Calculated properties

According to r²SCAN, B2 ScRu (space group Pm-3m) (remark: doubtful) has a mean Fermi velocity ⟨vF⟩ of 5.724 10⁵ m/s. According to r²SCAN, niccolite (nickel monoarsenide) (remark: doubtful) has a mean Fermi velocity ⟨vF⟩ of 5.952 10⁵ m/s. According to PBEsol, L12 Ga₃Sc (space group #221) (-1.5% biaxial strain parallel to (111)) (remark: doubtful) has a mean Fermi velocity ⟨vF⟩ of 6.094 10⁵ m/s. According to LDA+SOC, Ni3Si (space group Pm-3m) has a mean Fermi velocity ⟨vF⟩ of 1.483 10⁵ m/s.